DFT results

crystal; symmetry; system; functional; result
Ca3Ag2Al7; R-3m, rhombohedral; (10-11) surface plane; BEEF-vdW, on RPBE's structures; energy of adsorption E_ad of nitrogen at the BEEF-vdW level -1.15 eV
TiMnPt2; I4/mmm, tetragonal; (112) surface plane, slab: large; BEEF-vdW, on RPBE's structures; "energy of adsorption E_ad of nitrogen at the BEEF-vdW level -0.49 eV; energy of adsorption E_ad of oxygen at the BEEF-vdW level -1.24 eV; BEEF-vdW adsorption energy of N relative to that of O 0.75 eV"